Calculated properties

Within r²SCAN+U, YFeCrO5 (P21/c, #14) is found to have a mean Bader charge (Y) of 2.28 e, a mean Bader charge (Fe) of 1.89 e, a mean Bader charge (Cr) of 2.08 e and a mean Bader charge (O) of -1.25 e.
Within r2SCAN, Zr6GaSn2 (P-62m, #189) is found to have a mean Bader charge (Zr) of 0.96 e, a mean Bader charge (Ga) of -2.08 e and a mean Bader charge (Sn) of -1.85 e.
Within r2SCAN, LiVOF4 (P21/c) is found to have a mean Bader charge (Li) of 0.93 e, a mean Bader charge (V) of 2.46 e, a mean Bader charge (O) of -0.70 e and a mean Bader charge (F) of -0.67 e.
Y4ZnSe3 (Pm-3m, #221) was studied in r2SCAN, where its mean Bader charge (Y) equals 1.66 e, its mean Bader charge (Zn) equals -1.80 e and its mean Bader charge (Se) equals -1.61 e.
Within r2SCAN, CoVS2 (Pnma, #62) is found to have a mean Bader charge (Co) of 0.51 e, a mean Bader charge (V) of 1.38 e and a mean Bader charge (S) of -0.94 e.
CuFeF5 (P-1) was studied in r²SCAN+U, where its mean Bader charge (Cu) equals 1.45 e, its mean Bader charge (Fe) equals 2.18 e and its mean Bader charge (F) equals -0.73 e.
Within r2SCAN, MgGa2TeS6 (C2/c, #15) is found to have a mean Bader charge (Mg) of 1.70 e, a mean Bader charge (Ga) of 1.34 e, a mean Bader charge (Te) of 1.33 e and a mean Bader charge (S) of -0.95 e.
La2Cu2SnGe (P-6m2, #187) was studied in r2SCAN, where its mean Bader charge (La) equals 1.55 e, its mean Bader charge (Cu) equals -0.44 e, its mean Bader charge (Sn) equals -0.99 e and its mean Bader charge (Ge) equals -1.21 e.
BaCaPd2Al4 (Amm2, #38) was studied in r2SCAN, where its mean Bader charge (Ba) equals 1.14 e, its mean Bader charge (Ca) equals 1.40 e, its mean Bader charge (Pd) equals -2.97 e and its mean Bader charge (Al) equals 0.85 e.
Ca10Pt7Si3 (P63/mcm, #193) was studied in r2SCAN, where its mean Bader charge (Ca) equals 1.36 e, its mean Bader charge (Pt) equals -2.02 e and its mean Bader charge (Si) equals 0.21 e.
ScTi2Pd9 (P4/mmm, #123) was studied in r2SCAN, where its mean Bader charge (Sc) equals 1.66 e, its mean Bader charge (Ti) equals 1.59 e and its mean Bader charge (Pd) equals -0.54 e.
Tl3InSb2Se6 (C2/m, #12) was studied in r²SCAN+rVV10, where its mean Bader charge (Tl) equals 0.53 e, its mean Bader charge (In) equals 1.23 e, its mean Bader charge (Sb) equals 1.03 e and its mean Bader charge (Se) equals -0.82 e.
CoGaAl (Pnma) was studied in r2SCAN, where its mean Bader charge (Co) equals -1.67 e, its mean Bader charge (Ga) equals -0.11 e and its mean Bader charge (Al) equals 1.78 e.
CaMgSb2 (Pnma) was studied in r²SCAN+rVV10, where its mean Bader charge (Ca) equals 1.42 e, its mean Bader charge (Mg) equals 1.54 e and its mean Bader charge (Sb) equals -1.48 e.
Within r2SCAN, Mg3Ni2Sn2 (R-3m) is found to have a mean Bader charge (Mg) of 1.53 e, a mean Bader charge (Ni) of -1.44 e and a mean Bader charge (Sn) of -0.85 e.
LaPdAuSn2 (P21/m, #11) was studied in r2SCAN, where its mean Bader charge (La) equals 1.59 e, its mean Bader charge (Pd) equals -1.04 e, its mean Bader charge (Au) equals -0.92 e and its mean Bader charge (Sn) equals 0.18 e.